First-principles data

Q: What does HSE06 give for tetragonal KTlI$_{2}$ (P4/mmm, #123)?
A: The theoretical band gap is 2.47 eV.

Q: What does r2SCAN+rVV10 give for Sc2BC2 (I4/mmm)?
A: The net moment is 0.00 μB per atom.

Task: estimate the r2SCAN+rVV10 result for trigonal Ba$_{6}$N$_{3}$H$_{2}$I (P$\bar{3}$m1, #164).
Answer: energy of formation -0.91 eV per atom

Q: What does r2SCAN give for tetragonal BaMgHg (P4/nmm, #129)?
A: The width of the hyperbolic range of photon energy is 0.00 eV, the chroma C* is 5, the lightness L* is 76, the redness a* is 4, the yellowness b* is -3 and the least plasma energy over polarisations is 1.85 eV.

Q: What does r2SCAN+D4 give for NbS2F2 (P-1)?
A: The energy of formation is -2.06 eV per atom.

Q: What does HSE06 give for hexagonal LiBa(CO$_{3}$)F (P$\bar{6}$, #174)?
A: The theoretical least direct gap is 6.82 eV.

Task: estimate the r2SCAN+rVV10 result for monoclinic NaNbOCl$_{4}$ (C2, #5).
Answer: volume 23.1 Å³ per atom

Q: What does HSE06 give for tetragonal MgGa$_{2}$S$_{4}$ (I$\bar{4}$2m, #121)?
A: The theoretical band gap is 3.26 eV.

Q: What does r2SCAN+rVV10 give for tetragonal CaIrN (P4$_{2}$/mmc, #131)?
A: The net moment is 0.00 μB per atom.

Task: estimate the r2SCAN+rVV10 result for tetragonal Rb$_{2}$CdCl$_{2}$F$_{2}$ (I4/mmm, #139).
Answer: density 4.03 g/cm³, energy above competing phases -13 meV/atom and cohesive energy 3.48 eV/atom

Q: What does HSE06 give for monoclinic Ca(SCN)$_{2}$ (C2/c, #15)?
A: The energy of formation is -0.41 eV per atom.

Task: estimate the r2SCAN+rVV10 result for monoclinic ZrTi$_{2}$S$_{6}$ (C2/m, #12) (remark: without LO-TO splitting).
Answer: top optical phonon 374 cm⁻¹

Q: What does a learned potential, quasi-harmonic to first order, on a structure that the potential relaxed and DFT didn't give for tetragonal Y$_{2}$Pd$_{2}$H (P4/mmm, #123)?
A: The thermal expansion along c at 300 K by a learned potential is 13.3 10⁻⁶/K.

Task: estimate the r2SCAN result for LaIrSi-type BaPtAs.
Answer: spin polarisation of the current, negative for the minority spin 0.0 %

Q: What does r2SCAN+rVV10 give for RbCu3S2 (P-3m1)?
A: The energy of formation is -0.57 eV per atom.

Task: estimate the HSE06+D3 result for trigonal CaMgSbBr (P$\bar{3}$m1, #164).
Answer: volume 28.7 Å³ per atom

Task: estimate the HSE06 result for rhombohedral Li$_{4}$CdSb$_{2}$ (R3m, #160).
Answer: theoretical band gap 1.04 eV

Task: estimate the r2SCAN result for monoclinic Ba$_{2}$BiSbO$_{6}$.
Answer: electronic permittivity 4.90, lowest optical vibration 44 cm⁻¹ and highest vibration at Γ, with the longitudinal shift 684 cm⁻¹

Q: What does HSE06 give for orthorhombic ScOBr (Pmmn, #59)?
A: The theoretical least direct gap is 4.87 eV.

Task: estimate the r2SCAN+rVV10 result for monoclinic NaAg$_{2}$BiCl$_{6}$ (C2/m, #12).
Answer: energy of formation -1.17 eV per atom

Task: estimate the r2SCAN+rVV10 result for tetragonal Rb$_{2}$GeBr$_{4}$ (I4/mmm, #139).
Answer: lowest optical vibration at Γ 13 cm⁻¹, highest vibration at Γ, with the longitudinal shift 181 cm⁻¹ and mean frequency of the polar vibrations 13 cm⁻¹

Task: estimate the r2SCAN, averaged at 300 K result for Dion–Jacobson layered perovskite RbCa$_{2}$Ta$_{3}$O$_{10}$.
Answer: mean hole mass 3.39 mₑ

Task: estimate the r2SCAN result for orthorhombic Ti$_{2}$TaN$_{3}$ (Immm, #71).
Answer: density 8.92 g/cm³, energy above competing phases 87 meV/atom, cohesive energy 6.93 eV/atom and states at Fermi level 0.43 per eV per atom

Q: What does r2SCAN+rVV10 give for hexagonal BaSrTh$_{2}$N$_{4}$ (P$\bar{6}$m2, #187)?
A: The energy of formation is -1.53 eV per atom.

Task: estimate the r2SCAN result for orthorhombic LaNi$_{2}$Al$_{4}$Si (Immm, #71).
Answer: resistivity at 300 K of a square wire 8 nm wide in r2SCAN 34.0 μΩ cm

Q: What does r2SCAN give for cubic ScFeSb (F$\bar{4}$3m, #216)?
A: The density is 6.08 g/cm³, the energy above competing phases is 340 meV/atom, the cohesive energy is 4.15 eV/atom and the states at Fermi level is 0.39 per eV per atom.

Q: What does HSE06 give for rhombohedral NaVN$_{2}$ (R$\bar{3}$m, #166)?
A: The theoretical band gap is 0.27 eV.

Q: What does phonons alone in PBEsol, at 300 K give for rammelsbergite (NiAs$_{2}$) (Pnnm, #58)?
A: The mean free path of electrons at 300 K is 10.3 nm.

Task: estimate the r2SCAN result for orthorhombic LaTcGeSi (Cmcm, #63) (remark: the magnetic order is undecided).
Answer: net moment 0.00 μB per atom

Q: What does HSE06 give for orthorhombic KAuS (Cmcm, #63)?
A: The theoretical least direct gap is 3.23 eV, the density is 5.11 g/cm³ and the energy above competing phases is 12 meV/atom.

Task: estimate the r2SCAN result for δ-Y2S3 (P21/m).
Answer: net moment 0.00 μB per atom

Task: estimate the HSE06 result for ZnGa3Sb3Te (Pmm2).
Answer: theoretical band gap 0.80 eV